Computed values

r2SCAN meta-GGA gives MoScN$_{3}$ in C2/m, No. 12 a theoretical density of 4.73 g/cm^3 and an E$_{coh}$ of 5.83 eV/atom.

r2SCAN meta-GGA predicts that Rh$_{2}$O$_{3}$ in Immm, No. 71 has a net spin moment of 0.00 μB per atom.